First-principles data

Mg6Cu16Si7-type Ta6Ni16Ge7, (111) face, no spin | DFT (r2SCAN) | γ_surf: 2.12 J m⁻²